## fluorosilane (P2_1/c, #14)
TASK results
hole conductivity effective mass (directional harmonic mean): 2.900 m0

## NaInAsH (P6_3mc, #186)
MACE-MPA-0 (machine-learned potential) results
min. optical phonon freq. at Γ (imag. as negative): 36.65 cm-1

## Li2CdPbO4 (Cmmm, #65)
r2SCAN results
energy per atom referenced to the P2/m atomic arrangement: 8.237 meV atom⁻¹

## HfZrTaTe6 (P3m1, #156)
rev-vdW-DF2 results
density of states within about 0.2 eV of the Fermi energy: 0.476 states/eV per atom

## CrMn2Ir3 (Amm2, #38)
r2SCAN results
remark: doubtful: a missing or small moment may come from starting with too little spin, or none
density: 16.28 g/cm³
mean NN distance: 2.557 Å
a-axis length: 4.135 Å
b-axis length: 2.657 Å
length of lattice vector c: 13.72 Å
⟨d⟩ from the Mn site to its 12 NNs: 2.605 Å

## MgPd4Zn3 (P4/mmm, #123)
r2SCAN results
elastic stiffness c33: 175.1 GPa
elastic stiffness c44: 88.11 GPa
ν (Hill average): 0.311
isotropic aggregate V_P: 4.916 km s⁻¹
aggregate shear-wave velocity V_S: 2.574 km s⁻¹
Θ_D (elastic): 353.3 K

## C3H5N9 (P-1, #2)
HISS results
electron effective mass: 1.96 m0

## C4H3N3 (Pc, #7), uniaxial [001] strain of +4.5%
rVV10 results
E_strained − E_unstrained: 3.148 meV atom⁻¹
uniaxial stress σ (positive in tension): 1.923 GPa

## CsAlTe2 (Immm, #71), under an applied pressure of 6 GPa
HSE06 results
calculated E_g: 1.83 eV

## FeNi (Pm-3m, #221)
vdW-DF-cx results
net spin moment: 1.72 μB per atom
observed: Fe0.5Ni0.5 (alloy, Fm-3m): saturation moment per atom = 1.56 μB (single crystal, 300 K, disordered, volume magnetization)

## Zn2Si2P3Sb (C2, #5)
r2SCAN+D3(BJ)+SOC results
hole conductivity effective mass (directional harmonic mean): 0.229 m0

## Zn7CuO8 (P4/mmm, #123), ε_biax = +2% in the (110) plane, all other strains zero
r2SCAN results
mean NN distance: 2.147 Å
d_min(Cu–first shell): 2.134 Å
distance from copper to the furthest atom in its first coordination sphere: 2.158 Å

## ZrTi3Si2 (Fmm2, #42)
r2SCAN results
density of states within about 0.2 eV of the Fermi energy: 0.468 states/eV per atom

## Co5Ir (P4/mmm, #123)
OFR2 results
net spin moment: 1.37 μB per atom

## Mo2Ru3 (P3m1, #156), uniaxial [0001] strain of +1.5%
PBEsol results
cell volume per atom: 14.3 Å³/atom

## lithium hexafluorogermanate (R3, #146)
LDA results
remark: doubtful: it includes the strain energy of another functional's geometry
ΔH_f: -2.91 eV/atom